Computed values

Crystal, Space group, System, Method, Remark, Result
Ni2Ag2In5Bi intermetallic, "P3m1, #156", -, DFT (PBEsol), -, mean atomic volume 21 Å³ per atom
Pt3Ni2 intermetallic, "P-1, #2", ferromagnetic order, vdW-DF2, -, calculated energy gap 0.0 eV
TaW6, C2/m, -, MACE-MPA-0 (machine-learned potential), without LO-TO splitting, maximum zone-center phonon frequency (no LO-TO splitting) 204 1/cm
Cd4ScAlO7, P63/mmc, on the lattice of Zn4ScAlO7, DFT (PBEsol), -, reciprocal of the direction-averaged inverse hole effective mass 0.941 m0
TaV3Pd4 intermetallic, "P-1, #2", -, SG4, doubtful: it includes the strain energy of another functional's geometry, E_f -0.2 eV atom⁻¹
MgBeCd2Te4, P3m1, -, r2SCAN meta-GGA, -, m_e* 0.15 m0
Fe4Pt, I4/m, spins up-up-down, DFT-LDA, -, maximum site-projected spin moment 2.429 μ_B; energy relative to the FM-initialized state 213.5 meV per Fe atom
alpha-O, -, initial space group C2/m, HSE06+D3, -, maximum site-projected spin moment 0.831 μ_B
strontium zinc bismuth hydride SrZnBiH, "P3m1, #156", -, optPBE-vdW, -, reciprocal of the direction-averaged inverse hole effective mass 0.052 m0
Ga7N2P5, "I-4m2, #119", under uniaxial strain of +0.75% in the [001] direction, r2SCAN meta-GGA, -, unit cell dimension a 3.674 Å; lattice parameter c 36.20 Å; ρ 4.562 g/cm³; average distance from each atom to its closest neighbor 2.218 Å; minimum distance from N to its nearest neighbors 2.085 Å; distance from nitrogen to the furthest atom in its first coordination sphere 2.086 Å
sodium lithium copper fluoride NaLiCuF6, "P-31c, #163", -, DFT (PBEsol), -, mean atomic volume 12 Å³ per atom
lithium gold fluoride Li3AuF6, "R3, #146", -, DFT (PBEsol), "doubtful: a missing or small moment may come from starting with too little spin, or none", electronic DOS in a window of about ±0.2 eV centered on the Fermi energy 1.026 states/eV per atom
OSe3Te, "P1, #1", -, DFT-LDA, -, calculated energy gap 1.0 eV
NpO2F2, R-3m, "+3% uniaxial strain along [11-20], other dimensions held", rVV10, -, softest optical mode frequency at q = 0 (negative if unstable) 91.97 1/cm
PtPdCo3 intermetallic, "Imm2, #44", -, EAM (force field), -, mean atomic volume 13 Å³ per atom
TiCo5, Cm, +1.5% biaxial strain in the (010) plane, DFT-LDA, -, electronic DOS in a window of about ±0.2 eV centered on the Fermi energy 1.079 states/eV per atom; degree of spin polarisation around E_F -20.78 %; maximum site-projected spin moment 1.118 μ_B